First-principles data

* ilmenite-type ZnSnO3 in R-3: DFT (LDA) CBM effective mass 0.17 m0
* WVN2 in P3m1, trigonal: DFT (LDA) volume per atom 10.8 Å³/atom
* LiBiO3 (lithium bismuthate) in R-3, rhombohedral: DFT (PBEsol) frequency of the lowest Γ-point optical mode (negative values denote imaginary frequencies) 88.39 cm^-1, direction-averaged optical dielectric constant 5.079, n_∞ (orientational average) 2.254
* SnSeTe in P63mc, on the lattice of MoSeTe: PBE+D3(BJ) frequency of the lowest Γ-point optical mode (negative values denote imaginary frequencies) 39.28 cm^-1
* Mn3FeNi12 in P4/mmm, tetragonal: DFT (PBEsol) density of states N(E) averaged over approximately E_F ± 0.4 eV 0.940 states/eV per atom, spin polarization P close to the Fermi level 6.12 %, maximum spin magnetic moment on a single atom 2.946 μ_B
* Mn4SeTe3 in P4mm: optB88-vdW (remark: not the ground state; doubtful: it includes the strain energy of another functional's geometry) enthalpy of formation 0.03 eV per atom
* α-NaAlO2 in R-3m, +1.2% biaxial strain in the (0001) plane: PET-OMat-S (machine-learned potential) volume per atom 10.0 Å³/atom
* ordered TiGe0.5Si1.5 in C222, orthorhombic, [010]–[001] shear strain: +3.6%: DFT (r2SCAN) density of states N(E) averaged over approximately E_F ± 0.4 eV 0.340 states/eV per atom, elastic strain energy 4.964 meV atom⁻¹, shear stress τ 3.010 GPa
* RuNiCu2 in Pmm2, orthorhombic: MACE-MPA-0 (machine-learned potential) (remark: without LO-TO splitting) highest-frequency Γ mode without LO–TO splitting 221 cm^-1
* ordered GeS0.75Se0.25 in R-3m, rhombohedral: PET-MAD-S 1.6 (machine-learned potential) volume per atom 20.5 Å³/atom
* Al3P2As in P3m1, on the lattice of Ga3P2As: DFT (PBEsol) calculated bandgap energy 1.20 eV
* ZrSSe, atomically thin sheet: DFT (PBEsol) valence band maximum below the vacuum level 5.83 eV
* CuGaI4 in I-4, tetragonal, +1.5% biaxial strain parallel to (001): PET-OMAD-S (machine-learned potential) elastic strain energy 0.324 meV atom⁻¹, mean in-plane stress σ_∥ (positive = tensile) 0.087 GPa
* Bi3SbS3Te3 in R3m, +2% uniaxial strain along [1-100], other dimensions held: PBE+D3(BJ) average nearest-neighbour interatomic distance 2.906 Å, distance from bismuth to the closest atom in its first coordination shell 2.755 Å, maximum distance from Bi to its first-shell neighbors 3.230 Å
* Hf2Li in I4/mmm, tetragonal: MACE-MPA-0 (machine-learned potential) (remark: doubtful: it relaxed to a cell whose proportions differ from the given one's by over 8%) frequency of the lowest Γ-point optical mode (negative values denote imaginary frequencies) 109.6 cm^-1
* SnPtS4 in C2/m, monoclinic, -1.5% [001] uniaxial strain: PBE+D3(BJ) a 12.89 Å, lattice constant b 3.618 Å, c 12.26 Å, mass density 5.892 g/cm^3, average nearest-neighbour interatomic distance 2.437 Å, distance from tin to the closest atom in its first coordination shell 2.542 Å
* rutile magnesium difluoride in P42/mnm, tetragonal: PET-OMAD-S+D3(BJ) (machine-learned potential) frequency of the lowest Γ-point optical mode (negative values denote imaginary frequencies) -47.49 cm^-1
* TaNiAl2 in I4/mmm, tetragonal: DFT (r2SCAN) density of states N(E) averaged over approximately E_F ± 0.2 eV 0.823 states/eV per atom, mean Fermi velocity ⟨v_F⟩ 2.690 10⁵ m/s
* AgIn3 in I4/mmm, tetragonal, +2% biaxial strain parallel to (001): DFT (LDA) volume per atom 22.3 Å³/atom
* YCuCoP2 in I-4m2, tetragonal, -4.5% strain along [001], no Poisson relaxation: DFT (PBE) density of states N(E) averaged over approximately E_F ± 0.2 eV 0.338 states/eV per atom, elastic strain energy 22.08 meV atom⁻¹, applied uniaxial stress (σ > 0 for tension) -11.44 GPa
* VCrCl6, atomically thin sheet, -1% in-plane uniaxial strain perpendicular to the shortest lattice vector: hybrid DFT (HSE06) maximum spin magnetic moment on a single atom 2.949 μ_B
* Zr2Fe in I4/mcm, +0.5% uniaxial strain along [100]: DFT (PBEsol) frequency of the lowest Γ-point optical mode (negative values denote imaginary frequencies) 71.46 cm^-1
* ordered HgS0.25Se0.5Te0.25 in P3m1, trigonal: PET-MAD-S 1.6 (machine-learned potential) (remark: without LO-TO splitting) highest-frequency Γ mode without LO–TO splitting 238 cm^-1
* Cd2InGa3O8 in R-3m, +2.4% biaxial strain in the (0001) plane, other dimensions held: HSE06@PBE calculated bandgap energy 2.64 eV
* MgZn2O3 in C2/m, monoclinic: DFT (PBEsol) distance from magnesium to the closest atom in its first coordination shell 2.102 Å, maximum distance from Mg to its first-shell neighbors 2.115 Å
* B2 TiRh: DFT (r2SCAN) (remark: without LO-TO splitting) highest-frequency Γ mode without LO–TO splitting 192 cm^-1
* tetragonal perovskite strontium zirconium trioxide, -1% [110] uniaxial strain: DFT (PBE) average lateral strain 0.189 %
* NbVO5 in Cm, monoclinic, -1.2% biaxial strain parallel to (001): RPBE CBM effective mass 1.59 m0
* NaNiSe2 in C2/c, monoclinic, +2% biaxial strain parallel to (001): PET-OMat-S (machine-learned potential) (remark: doubtful: it relaxed to a cell whose proportions differ from the given one's by over 8%) volume per atom 22.1 Å³/atom
* ordered Ge0.3Si0.7 in R3m, rhombohedral, +1.5% biaxial strain parallel to (0001): PET-OMat-S (machine-learned potential) volume per atom 21.8 Å³/atom
* Hf3Zr2TiN6 in C2/m, monoclinic, +3.6% [001] uniaxial strain: rSCAN calculated bandgap energy 0.00 eV
* CaZnO2 in I41/amd, tetragonal: PBE+D3(BJ) volume per atom 11.9 Å³/atom